{"compound": "Cu2Th5P2O8", "space_group": "I4/mmm", "method": "DFT (r2SCAN)", "computed E_gap [eV]": 0.00}
{"compound": "Al2ZnGeP4", "space_group": "P222_1", "method": "r2SCAN+rVV10", "computed minimum direct band gap [eV]": 1.55}
{"compound": "Zn12Lu", "space_group": "I4/mmm", "method": "DFT (r2SCAN)", "shear modulus [GPa]": 60, "tensile modulus [GPa]": 149}
{"compound": "TlLi2CsCl4", "space_group": "P-4m2", "method": "r2SCAN+rVV10", "magnetic moment per atom [μ_B/atom]": 0.00}
{"compound": "MoSi2P2Te2", "space_group": "P-6m2", "method": "r2SCAN+rVV10", "mean atomic volume [Å^3/atom]": 22.7}
{"compound": "Li2SO4·H2O", "space_group": "P1", "expt.": "Li2SO4(H2O) (P21): formation enthalpy -414.8 kcal/mol (298 K)", "method": "DFT (PBEsol)", "formation energy from the elements [eV atom⁻¹]": -1.70}
{"compound": "ordered Ba0.5Sr0.5Cu2O2", "space_group": "I-4m2", "method": "r2SCAN with independent particles and HSE06's gap", "high-frequency dielectric constant ε_∞ in the independent-particle approximation": 4.98, "ν_d": 11.7, "spread in the absorption edge across light polarizations [eV]": 0.23, "theoretical maximum solar cell efficiency for a film 500 nm thick [%]": 4.0, "absorption coefficient at 589 nm [per μm]": 0.00}
{"compound": "ZnBrCl", "space_group": "I212121", "method": "r2SCAN+rVV10", "ρ [g cm⁻³]": 3.78, "cohesive energy (E_coh) [eV atom⁻¹]": 2.70}